First-principles data

1. HfO2/SiO2 on a (001)-oriented silicon substrate, Si atom (bonded to 1 O at 1.61 Å and 3 Si at 2.32 to 2.33 Å; bonded to the added O; 5.6 Å into the Si from the Si/SiO2 interface at the channel's upper face) at interstitial O (charge 0; 6.5 Å into the Si from the Si/SiO2 interface at the channel's upper face) in a stack: PBEsol ΔSCF on HSE06 geometries (remark: atoms' shifts narrowly missed their lab check; one small model of the interface; the frozen core made Si's shifts 12% too large in test molecules) ΔBE(Si 2p) vs. the interior mean of defect-free Si 0.49 eV, initial-state component of the Si 2p binding-energy shift, referenced to the average peak position inside the pristine silicon 0.19 eV, Si 2p final-state shift, referenced to the mean peak position in the interior of the pristine Si 0.30 eV
2. a-As2Se3, one HF molecule, saddle-point configuration at one amorphous cell's bottleneck, nearest atom 2.06 Å from the bottleneck center in the gas-free matrix, minimum penetrant–matrix distance H–Se 2.03 Å: r2SCAN+rVV10 (remark: a learned potential made the glass; a lower path may be missing) highest harmonic vibrational wavenumber of the guest in the rigid glass 2920 cm-1, ω_harm of the guest (2nd highest mode, fixed host) 690 cm-1, guest harm. vib. freq. (3rd highest, glass fixed) 670 cm-1, 4th highest harmonic vibrational wavenumber of the guest in the rigid glass 280 cm-1, 5th highest harmonic vibrational wavenumber of the guest in the rigid glass 210 cm-1
3. HfZrO4 (Pc), pair made of Y at the Zr position and Y at the Hf position, polar orthorhombic phase, Hf and Zr in alternate (001) planes, charge -1, spin 1/2, about C1 symmetry, nucleus: O with 1 Hf at 2.06 Å, 1 Zr at 2.11 Å and 2 Y at 2.20 to 2.98 Å, 2.66 Å from the atom with the most spin: DFT-HSE06 (remark: this charge is never the stable one) Fermi contact hyperfine coupling a_iso of ¹⁷O -9.65 MHz, axial component of the ¹⁷O hyperfine tensor, (A∥ − A_iso)/2 -9.51 MHz, CQ(¹⁷O) 1.40 MHz, EFG asymmetry parameter η 0.62, net spin within the atom's Voronoi cell 0.054 electrons, PAW-sphere s spin population of the atom 0.002 electrons
4. aqueous reaction HF + [SiF3(OAl(OH)3)]⁻ → SiF4 + [Al(OH)4]⁻, purely implicit solvation in pure water, undissociated molecules at 1 M: ωB97M-V/C-PCM//B3LYP-D4 (remark: checked against only a few measurements; continuum solvation is poor at so high a charge) reaction free energy at 25 °C 38.6 kJ mol⁻¹